Computed values

ScAsO₄ in Cmmm; PBEsol; aggregate shear-wave velocity V_S: 4.702 km s⁻¹; θ_D from elastic constants: 710.0 K
Pd₃In in Pm3̄m, +1.5% biaxial strain in the (111) plane, other dimensions held; MACE-MPA-0 (machine-learned potential) (remark: without LO-TO splitting); ω_max(Γ): 158 1/cm
Y₂PtN₂ in I4/mmm; HISS+SOC (remark: doubtful); calculated band-gap energy: 0.44 eV
In₂SbSe in P4/mmm; PET-OMAD-S (machine-learned potential); volume: 25.8 Å^3/atom
Na₃InP₂ in Ibam, -1% biaxial strain in the (001) plane; r2SCAN; lowest optical phonon frequency at Γ (imaginary shown as negative): -26.00 1/cm; average high-frequency dielectric constant: 6.638; static refractive index n(0) averaged over directions: 2.576
LaY3Pd4O10 in Pm, -2.4% biaxial strain in the (001) plane; r2SCAN (remark: without LO-TO splitting); ω_max(Γ): 639 1/cm
Co₃NiCu₈ in P3̄m1; HSEsol; calculated band-gap energy: 0.00 eV
V2Ag5Au3 in Amm2; PBEsol (remark: doubtful); volume: 16.1 Å^3/atom
LaPdCuZn in R3m; r2SCAN (remark: without LO-TO splitting); ω_max(Γ): 198 1/cm
GaAg3 in P-6m2; HSE06; electronic density of states near the Fermi level (within about 0.2 eV): 0.226 states/eV per atom
Ba₂NiPt₂ in P3̄m1; PBEsol; electronic density of states near the Fermi level (within about 0.4 eV): 0.896 states/eV per atom; shear modulus (VRH average): 12.70 GPa; Young's modulus (Voigt–Reuss–Hill average): 32.83 GPa; elastic modulus C11: 99.84 GPa; elastic modulus C12: 25.89 GPa; elastic modulus C13: 3.78 GPa
Cu3Zn2Al in Cmmm; PBEsol; volume: 12.5 Å^3/atom
AlRhF₆ in R3̄, -3% uniaxial strain along [1-100]; PBEsol; E_strain: 2.158 meV atom⁻¹; σ (uniaxial, tension positive): -2.082 GPa
In3SbSe2 in Immm, at 0.5 GPa; PBEsol; volume: 25.2 Å^3/atom
Mg₂RhAl₃ in R3̄m; PET-MAD-S 1.6 (machine-learned potential); volume: 16.7 Å^3/atom
In₄PAs₃ in P4̄m2; PBEsol; shear modulus (VRH average): 27.05 GPa; Young's modulus (Voigt–Reuss–Hill average): 70.24 GPa; elastic modulus C11: 99.82 GPa; elastic modulus C12: 28.56 GPa; elastic modulus C13: 46.17 GPa; elastic modulus C33: 81.26 GPa
TiSnS₄ in Cm; r²SCAN+D3(BJ); calculated band-gap energy: 0.71 eV
Au₂HgSiS₂Se₂ in C2; PBEsol (remark: doubtful); harmonic average of the effective mass of holes over crystal directions: 0.889 mₑ
Zn₂Si in R3̄m; optB88-vdW; electronic density of states near the Fermi level (within about 0.2 eV): 0.293 states/eV per atom
Hf₃RuN₄ in Cmmm; MACE-MPA-0 (machine-learned potential); shear modulus (VRH average): 82.12 GPa; Young's modulus (Voigt–Reuss–Hill average): 217.0 GPa; Poisson's ratio (Voigt–Reuss–Hill average): 0.321; speed of sound (longitudinal, polycrystalline): 4.957 km s⁻¹; aggregate shear-wave velocity V_S: 2.543 km s⁻¹; θ_D from elastic constants: 377.7 K
NaTe in P6₃/mmc; PBEsol+D3; calculated band-gap energy: 0.00 eV
Ru₂Mo₃N₅ in P6̄m2; r2SCAN; electronic density of states near the Fermi level (within about 0.2 eV): 0.606 states/eV per atom
Cs3KRb2Au3Cl3 in Cm; r2SCAN; lattice constant a: 8.378 Å; lattice parameter b: 14.51 Å; cell length c: 8.600 Å; density ρ: 4.388 g/cm^3; average nearest-neighbor distance: 3.349 Å; ∠(a, c) of the conventional cell: 109.0 deg
MnCo₂Ge in Fm3̄m, +0.8% uniaxial strain along [111]; OFR2; volume: 11.4 Å^3/atom
ScCuIn in F4̄3m; SevenNet-l3i5 (machine-learned potential); formation energy: -0.29 eV/atom
Ba₂SbCl in R3̄m; PBEsol; volume: 38.1 Å^3/atom
GaAlNAs in P3m1; LDA; electronic density of states near the Fermi level (within about 0.2 eV): 0.072 states/eV per atom
Mo₃Ag in Immm; LDA; volume: 15.4 Å^3/atom
HfZr₂VN₄ in I4/mmm; HSE06 (remark: not the ground state); magnetization M: 0.25 μB/atom
Sn₅Pb₄Si in R3m; PBEsol; volume: 35.6 Å^3/atom
Al3BP3As in Pmm2, +0.75% biaxial strain in the (001) plane; MACE-MPA-0 (machine-learned potential); E_strain: 0.753 meV atom⁻¹; average of the two in-plane principal stresses (tension taken as positive): 0.847 GPa
RhAsSe in P2₁3; DD-RSH-CAM+SOC; calculated E_g (direct): 1.739 eV